DFT results

DFT (PBEsol) run on V7Ni6 (space group R-3m), iron incorporated on the vanadium sublattice (6-fold site), 1 out of 28 finished: N(E) within ~0.4 eV of EF = 1.231 states/eV per atom
r2SCAN meta-GGA run on La9In3C2 (space group P-3m1), neutral nitrogen interstitial, supercell of 28 atoms finished: N(E) within ~0.4 eV of EF = 0.616 states/eV per atom